tetragonal AcLi2BSe4 [No. 121]; r²SCAN+D3(BJ)-ATM; average electron effective mass 0.40 m_0
monoclinic lead thiosilicate [No. 11]; SevenNet-l3i5 (machine-learned potential) (remark: without LO-TO splitting); highest Γ-point phonon frequency 511 cm^-1
tetragonal Cs4Sr4P2BiAs [No. 107]; LDA+SOC (remark: doubtful: it includes the strain energy of another functional's geometry); formation energy referenced to the P4mm phases of Cs2Sr2PAs and Cs2Sr2PBi 3.448 meV/atom
V6CO2 [P-31m]; MS1 (remark: doubtful: it includes the strain energy of another functional's geometry); formation energy -1.03 eV/atom
Sc4SnC2Sb [P-6m2]; HSE; N(E) within ~0.2 eV of EF 0.286 states/eV per atom; Hill-averaged shear modulus GH 64.68 GPa; aggregate Young's modulus Y (VRH) 161.0 GPa; elastic stiffness c11 196.3 GPa; elastic stiffness c12 68.31 GPa; elastic stiffness c13 55.09 GPa
orthorhombic MgB2C2 [No. 58], 10 GPa; r²SCAN; maximum distance from Mg to its first-shell neighbors 2.386 Å; volumetric change -6.879 %
trigonal ordered Cs0.5K0.5LiTe [No. 164]; r²SCAN; average electron effective mass 0.29 m_0
SmAg2In [I4/mmm]; HISS; magnetic moment 0.00 μ_B/atom